DFT results

NiRu/a-Al₂O₃ interface / r2SCAN meta-GGA (remark: a learned potential made the glass; this method failed a lab check: effective work function on HfO₂) / effective metal work function: 4.464 eV
MoTe₂ (0001) (P6₃/mmc) covered by 4H SiC (0001)A / r2SCAN+rVV10 with HSE06 band edges / band offset VBM(SiC) − VBM(MoTe₂): -1.66 eV / band offset CBM(SiC) − CBM(MoTe₂): 0.27 eV
Ga_(Ge,Si) at the CoSi₂(001)/Si₀.₅Ge₀.₅(001) interface, 1.62×10¹⁴ per cm² / r2SCAN meta-GGA (remark: another sort of site lies lower; an idealized interface; this method failed its lab check) / ΦBn: 0.51 eV / p-type SBH: 0.09 eV
ScH2 on AlGaSb2(001) / r2SCAN meta-GGA / interface energy E_int: 0.54 J m⁻²